Calculations on the reaction [C4H10O3Si]H* + HfCp(NMe2)3 → [C4H10O3Si]Hf(C5H5)(NMe2)2* + HNMe2 (HfCp(NMe2)3 = (cyclopentadienyl)tris(dimethylamido)hafnium) at a full inhibitor layer of butyltrihydroxysilane (bound by Si(nBu)(OH)3 + NH2* → SiC4H11O3* + NH3; 3.4 per nm²), less one molecule per cell, on a-Si₃N₄ with 4.3 NH₂/nm² and 4.3 NH/nm² (1.16 nm² cell, gas at 10 Pa) with transition-state theory on HSE06-D3(BJ)//r²SCAN+rVV10 (remark: not checked against measurements; its edge-sharing tetrahedra may be unusually reactive; one patch of a glass that a learned potential made; the reference layer relaxed to a lower form; the slab has a lower form; with estimated vibrations) yield an Arrhenius activation energy of the reaction from the adsorbed state at 250 °C of 0.05 eV, a base-10 logarithm of the unimolecular rate constant from the adsorbed state in s⁻¹ at 250 °C of 10.7, a log10 of the reverse rate constant in s⁻¹ at 250 °C of 8.2 and a log10 of the reactive sticking probability at 250 °C of 0.0.

Calculations on an O atom (bonded to 4 In; 2.97 Å from the defect) at an O vacancy holding two H (charge +2; as one H on metal and a hydroxyl; the missing O was bonded to 2 In and 2 Zn; nearest metals In at 1.9 Å, In at 2.1 Å, Zn at 2.4 Å, Zn at 3.1 Å and Ga at 3.6 Å) in a-InGaZnO₄ at a low density of 5.53 g/cm³ with r²SCAN (remark: not checked against measurements; a learned potential made the glass; without the cell's charged background, about 0.2 eV higher per unit of positive charge; with the core hole its sign may differ) yield an initial-state O 1s binding energy relative to the average for oxygen in the defect-free film of 0.14 eV and a change in the atom's initial-state O 1s binding energy on introducing the defect of 0.57 eV.

With HSE06, we obtain for a Si monovacancy paired with a Si monovacancy in 4H-silicon carbide (on the hexagonal site of Si and the hexagonal site of Si, net spin 6 μB at charge -2 and 5 μB at charge -3, in a metastable form at charge -2) (remark: the same atoms are lower as another defect; the spin is unsure; the pair isn't bound at some charges; such values missed their lab check) a lattice relaxation energy in charge state -2, starting from the relaxed structure of charge state -3 of 0.25 eV, a Huang–Rhys factor on the q = -2 potential energy surface, starting from the q = -3 structure of 3.9, a 1D effective phonon energy ħΩ, charge -2, -2/-3 CCD of 50 meV, a lattice relaxation energy in charge state -3, starting from the relaxed structure of charge state -2 of 0.25 eV, a Huang–Rhys factor on the q = -3 potential energy surface, starting from the q = -2 structure of 3.9 and a 1D effective phonon energy ħΩ, charge -3, -2/-3 CCD of 50 meV.

With LDA on r²SCAN+rVV10 geometries, we obtain for anatase TiO₂ (101) (bulk I41/amd, free-standing slab, 4 cation layers) (2×1 cell, with 5 H2O taken up on each face per 39 Å² cell) (remark: not checked against measurements; these methods wrongly put other TiO2 phases below rutile) a 0 K formation energy E_f relative to bulk rutile (P42/mnm) and H₂O(g) of -521.3 meV per cation and an E_bulk(parent crystal) − E_bulk(rutile, P42/mnm) of -35.8 meV per cation.

Calculations on an ordered monolayer of the phosphonic acid C8H19O3P (R-PO(OH)2 → RPO3* + H2, R = octyl) on clean copper (111) surface (5.21 molecules per nm², 2 per cell) with r²SCAN+rVV10 on rev-vdW-DF2 geometries (remark: this kind of calculation missed its lab check; such changes were mostly too negative; includes a rearrangement of the surface) yield a change in work function after coating (Δφ) of -0.57 eV.

With optB88-vdW//r²SCAN+rVV10, we obtain for the reaction O-H* + GaMe3 → O-GaMe2* + CH4 (GaMe3 = trimethylgallium) on a-Al₂O₃ (7.2 OH/nm²) (1.11 nm² cell) (remark: r2SCAN+rVV10 missed its lab check on barriers; one patch of a glass that a learned potential made; the slab has a lower form) a transition-state level, with the zero of energy at the separated reactants of -0.85 eV.

Calculations on the homogeneous gas reaction in which RuOF₄ and BH₃ swap ligands to yield RuH(O)F₃ and BH₂F with ωB97X-D3(BJ) yield a r(Ru–F) of the reacting bond in the first reactant of 1.83 angstrom, a Mayer bond order in reactant 1 of the Ru–F bond involved in the reaction of 0.83, a Ru partial charge in the first reactant (Hirshfeld scheme) of 1.00 e, a R_B–H (reacting bond in reactant 2) of 1.20 angstrom, a Mayer bond order of the reacting B-H bond in the second reactant of 0.98 and a Hirshfeld charge on B in the second reactant of 0.18 e.

Calculations on an In atom (neighbours O at 2.14, 2.15, 2.17, 2.24 and 2.27 Å; nearest metal Zn at 3.13 Å; 4.27 Å from the defect) at interstitial H (charge 0; as H on metal; nearest metals Zn at 1.7 Å, Ga at 3.0 Å, Zn at 3.4 Å, In at 3.4 Å and In at 3.5 Å) in amorphous In-Ga-Zn oxide (In:Ga:Zn = 2:1:2) with LAK on r²SCAN geometries (remark: a learned potential made the glass; the structure isn't a minimum in HSE06; this form is never the stable one in HSE06) yield a s contribution to the local spin moment in the PAW sphere of -0.001 electrons, an α minus β p-electron population in the atom's PAW sphere of 0.000 electrons and a d component of the site-projected spin magnetisation (PAW sphere) of 0.001 electrons.

With HSE06 ΔSCF on r²SCAN+rVV10 geometries, we obtain for an Al atom (in CH3Al; bonded to C, and to 3 N of the surface) of the adsorbed product of the step N-H* + N-AlMe2* → (N)2AlMe* + CH4 (earlier: AlMe3 monomer binds at N-H and loses Me as CH4) on NH₂/H-terminated AlN(101̄0) (one NH₂ on each top-layer Al, one H on each top-layer N) (coverage 1.08 per nm²) (remark: not checked against measurements; the product may have lower forms) a core-level shift (CLS) of Al 2p3/2 relative to aluminum coordinated to 3 C in the free AlMe3 molecule of -1.79 eV.

With r²SCAN + Boltzmann transport with a constant relaxation time, we obtain for LuNi2Al3 [P6/mmm] (r2SCAN structure) (remark: this method missed its lab check on Hall coefficients for a constant mean free path; the mean Hall coefficient's sign depends on the scattering that is assumed) an ordinary RH (B ∥ a, B → 0, 295 K) of 3.51 ×10⁻¹⁰ m³/C, an ordinary Hall resistivity per unit field ρH/B at 295 K for weak B along c (negative for electron-like conduction) of -4.20 ×10⁻¹⁰ m³/C and a directional mean of the ordinary Hall coefficient for ωcτ ≪ 1 at 295 K (RH < 0 for electrons) of 0.940 ×10⁻¹⁰ m³/C.

With HSE06 on r²SCAN+rVV10 geometries, we obtain for 2H-MoS2 (P63/mmc) with Ta on 12.5% of the Mo sites (2.3×10²¹ cm⁻³) (bulk layered crystal, periodic array of neutral dopants, at the undoped r2SCAN+rVV10 lattice, no spin-orbit coupling) (remark: not checked against measurements) a Fermi level penetration into the valence band (rigid bands of the pure host, same hole density) of 0.717 eV and a rigid-band density of states at the Fermi level of the undoped host at the same hole concentration of 9.9e+21 per eV per cm³.

With transition-state theory on rev-vdW-DF2//r²SCAN+rVV10, we obtain for the reaction O-H* + Si3H8 → O-SiH(SiH3)2* + H2 on a-SiO₂ (4.1 OH/nm²) (1.45 nm² cell, gas at 10 Pa) (remark: not checked against measurements; one patch of a glass that a learned potential made; the slab has a lower form) a log10 of the first-order rate constant for desorption of the gaseous product in s⁻¹ at 250 °C of 12.5.

Calculations on the GaN(101̄0) surface bearing one OH per topmost Ga and one H per topmost N plus adsorbed atomic fluorine (coverage 1.01 per nm²) with r²SCAN+rVV10 (remark: a bond of the surface opens) yield a q_ads (Bader, net) of -0.79 e, a ΔE_vac on adsorption of 0.21 eV and an absolute Hirshfeld spin moment of the adsorbate of 0.00 μ_B.

Calculations on an interstitial N₂ in amorphous InGaZnO_x (In:Ga:Zn = 3:1:1) (at a site beside a void where it rests at charge 0 as an N2 molecule, with N bonded to no metal, and N bonded to no metal, Fermi level at the conduction band minimum, against N2 gas) with HSE06 (remark: a learned potential made the glass; not checked against measurements; without dispersion; one site in one model) yield a formation energy in charge state 0 of 1.10 eV.

Calculations on an N dangling bond (backed by three Ga) near the interface of SiO2 on the polar faces of Al0.25Ga0.75N (1.1 Å into the Al0.25Ga0.75N from interface 2, the N face, (000-1), of Al0.25Ga0.75N against SiO2) with HISS (remark: one site in one model; the defect moves or rebonds away from this site; not converged with the cell's size; the same calculation in HSE06 failed its lab check on Si and SiC) yield a trap energy ET − EV for the +1/0 transition, with respect to the Al₀.₂₅Ga₀.₇₅N valence band of 1.91 eV.

With transition-state theory on r²SCAN+rVV10, we obtain for the reaction Si-CH3 + H2O → Si-OH + CH4 of one molecule with one Si-CH3 bond in hydrogenated amorphous silicon carbide (SiC:H) with 42% H (modelled as Si40C44H60) (at one 1.88 Å bond picked for a low transition state, with the attacked Si bonded to 2 C and 2 Si, and the leaving C to 3 H and 1 Si at angles of 108°, 109° and 114° to the bond) (remark: not checked against measurements; the glass is a bond-switching model; may be several orders of magnitude too high; no tunnelling or back reaction) a base-10 logarithm of the unimolecular rate constant in s⁻¹ for reaction of the pre-reactive complex at 25 °C of -16.5 and a log10(r/s⁻¹) for the per-bond rate r at 25 °C and an equilibrium gas pressure of 1 bar of -20.5.

Calculations on NO adsorbed on bare Ni(111) (coverage 1.20 per nm², intact) with RPBE (remark: the same calculation in r2SCAN+rVV10 missed its lab check) yield an E_ads (negative for stable adsorption) of -2.00 eV.

Calculations on gaseous TiF4(NCMe) (name: (acetonitrile)tetrafluorotitanium) with binary-encounter-Bethe (BEB) theory on Hartree-Fock orbitals with an ωB97M-V threshold (remark: not checked against measurements; Hartree-Fock's electronic state may differ from DFT's) yield a σ_ion (total, electron impact, 15 eV) of 0.205 Å², a σ_ion (total, electron impact, 20 eV) of 1.52 Å², a σ_ion (total, electron impact, 30 eV) of 5.32 Å², a σ_ion (total, electron impact, 50 eV) of 9.35 Å², a σ_ion (total, electron impact, 70 eV) of 11.0 Å² and a σ_ion (total, electron impact, 100 eV) of 11.7 Å².

Calculations on gaseous MgCl(NMe2) (name: chloro(dimethylamido)magnesium) with binary-encounter-Bethe (BEB) theory on Hartree-Fock orbitals with an ωB97M-V threshold (remark: not checked against measurements) yield a maximum total electron-impact ionization cross section of 13.9 Å² and an electron energy at the ionization cross section maximum of 69 eV.

Calculations on the Zr + Cd system (two neutral atoms in free space) (lowest electronic state found, head-on collision, by centre-of-mass energy) with scalar-relativistic ωB97M-V (remark: not checked against measurements) yield a r_min(E = 1 eV) of 2.375 angstrom, a r_min(E = 3 eV) of 2.122 angstrom, a r_min(E = 10 eV) of 1.799 angstrom, a r_min(E = 30 eV) of 1.493 angstrom, a r_min(E = 100 eV) of 1.180 angstrom and a r_min(E = 300 eV) of 0.928 angstrom.

Calculations on the reaction [C5H14NSi]* + Hf(OtBu)4 → OtBu* + [C5H14NSi]Hf(OtBu)3* (Hf(OtBu)4 = tetrakis(tert-butoxo)hafnium) at a full inhibitor layer of (dimethylamino)trimethylsilane (bound by SiMe3(NMe2) → SiC5H14N* + ½ H2; 1.9 per nm²) on pristine Ru(0001) (1.57 nm² cell, gas at 10 Pa) with transition-state theory on r²SCAN+rVV10 (remark: not checked against measurements; a structure isn't fully relaxed; from a constrained structure, not a true saddle; the final products' energy is unknown; with estimated vibrations) yield a log10 of the net rate per site in s⁻¹ at 150 °C, for this reaction in the absence of competing ones of -30.8, a log10 of the net rate per site in s⁻¹ at 250 °C, for this reaction in the absence of competing ones of -26.0 and a log10 of the net rate per site in s⁻¹ at 350 °C, for this reaction in the absence of competing ones of -22.6.

Calculations on a Ga atom (bonded to 4 O; 3.08 Å from the defect) at interstitial H (charge +1; as a hydroxyl; nearest metals Zn at 2.3 Å, Zn at 2.4 Å, In at 2.7 Å, In at 2.8 Å and Ga at 2.9 Å) in non-crystalline In–Ga–Zn oxide with [In]:[Ga]:[Zn] = 4:2:3 with r²SCAN (remark: such values missed their lab check; a learned potential made the glass; the structure isn't a minimum in HSE06; includes a lasting rearrangement of the glass; the sign means little, as η is near 1) yield a ⁷¹Ga quadrupole coupling constant (C_Q) of -19.6 MHz and an electric-field-gradient (EFG) asymmetry η of 0.98.

With r²SCAN+rVV10, we obtain for an antiparallel bilayer of HfS2 on H-MoTe2 sliding from AbA BaC to AbA CbA stacking (sites lettered from the bottom, anions in capitals, strained to a common lattice) (remark: not checked against measurements) a unit-cell parameter of 3.581 angstrom, a biaxial strain of the H-MoTe2 layer of 1.26 % and an equi-biaxial in-plane strain ε∥ in HfS₂ of -1.28 %.

With HSE06 on r²SCAN geometries, we obtain for an In atom (neighbours O at 2.14, 2.14, 2.14, 2.16, 2.21 and 2.28 Å; nearest metal Zn at 3.03 Å; 5.08 Å from the defect) at an O vacancy (charge +1; the missing O was bonded to 1 In and 2 Ga; nearest metals Ga at 1.8 Å, In at 2.3 Å, Ga at 3.0 Å, Zn at 3.1 Å and Ga at 3.4 Å) in amorphous In-Ga-Zn oxide (In:Ga:Zn = 1:1:2) (remark: not checked against measurements; a learned potential made the glass; it may ionize in a larger cell; this method's Ga and In couplings were 30 to 70% too small in two measured radicals; the isotropic part lacks core polarization; this form is never the stable one in HSE06) a ¹¹⁵In isotropic hyperfine coupling constant of 103 MHz, an A_min(¹¹⁵In) (hyperfine principal value of smallest magnitude) of 102 MHz, a ¹¹⁵In A-tensor principal value (middle by absolute value) of 102 MHz and a principal value of A(¹¹⁵In) with the largest magnitude of 107 MHz.

With r²SCAN+rVV10//rev-vdW-DF2, we obtain for Si₂Cl₆ dissociation (Si₂Cl₆* → 2 SiCl₃*) on the Si termination of PtSi(011) (b < a < c setting) (remark: not checked against measurements) an energy change of the surface reaction, each species adsorbed on its own of -2.02 eV.

With PBEsol + dilute-defect thermodynamics, we obtain for Al₃Y [P6₃/mmc] (0.2 at.% excess Al) (remark: the same calculation in r2SCAN missed its lab check on diffusion in compounds) a total effective activation energy (vacancy formation plus migration) for diffusion perpendicular to the c axis by Al vacancies at 300 °C of 3.85 eV, an Ea = E_f + Em for diffusion in the ab plane mediated by Al antisite-vacancy pairs at 300 °C, effective value of 3.63 eV, an Ea = E_f + Em for diffusion in the ab plane mediated by Y antisite-vacancy pairs at 300 °C, effective value of 7.46 eV and a basal-plane apparent activation energy for diffusion by the Al interstitial mechanism at 300 °C, formation plus migration of 2.90 eV.

Calculations on the gas-phase dissociative electron attachment e⁻ + Mg(EtCp)2 → Mg(EtCp)⁻ + EtCp with B2GP-PLYP-D3(BJ)//ωB97X-D3(BJ) (remark: not checked against measurements) yield a minimum energy thermochemically required for the reaction at 0 K of 2.47 eV.

Calculations on the dissociative attachment of a free electron to Mo(O)H₂ (gas phase, products MoH₂⁻ and O) with CCSD(T)//ωB97X-D3(BJ) (remark: not checked against measurements; some of this molecule's thresholds have a large triples correction) yield a minimum energy thermochemically required for the reaction at 0 K of 5.49 eV.

Calculations on the gas-phase reaction RuO4 + B(OH)(OSiH3)2 → RuO3(OB(OSiH3)2)(OH) (second reactant: a molecular model of boron's hydroxyl; surface modeled: silica) with PBE0-D3(BJ)//ωB97X-D3(BJ) (remark: not checked against measurements; a species has a lower, rearranged form) yield a ΔHr(T = 298 K) of 110.3 kJ/mol.

Calculations on the reaction Ni(tmeda)Cl* + AlH(CH3)2Cl* → Ni(tmeda)(CH3)Cl* + AlH(CH3)Cl* on Al/Ni-terminated NiAl(110) (tmeda: tetramethylethylenediamine) with harmonic transition-state theory on r²SCAN+rVV10//rev-vdW-DF2 (remark: the same calculation in rev-vdW-DF2 missed its lab check on barriers; a bond is so stretched that an adsorbate may be little more than its pieces; only an estimate, as no saddle converged; further bonds break past the saddle) yield a log10 of the reverse rate coefficient in s⁻¹ per surface site at 300 °C, for unit coverages of the reacting species of 2.0.

With r²SCAN, we obtain for an O atom (bonded to 1 In and 2 Ga; 2.82 Å from the defect) at interstitial H (charge +1; as a hydroxyl; nearest metals Ga at 2.5 Å, Ga at 2.6 Å, Ga at 2.6 Å, In at 2.8 Å and In at 2.9 Å) in amorphous ternary oxide containing indium and gallium in a mole ratio of 2 to 1 (remark: such values missed their lab check; a learned potential made the glass) a ¹⁷O quadrupolar coupling constant C_Q of 4.55 MHz and an electric-field-gradient (EFG) asymmetry η of 0.41.

With r²SCAN-D4/SMD//B3LYP-D4 with no outer waters and a literature proton hydration energy, we obtain for the reaction [Cu(C₂H₃O₂)(H₂O)](aq) ⇌ [Cu(C₂H₃O₂)(OH)]⁻(aq) + H⁺(aq) (ligand, in any protonation state: acetate) (remark: the same calculation in ωB97M-V/SMD missed its lab check; the method's mean absolute error on like measurements is 4.0 log units) an ionisation constant pKa at 25 °C of 7.5.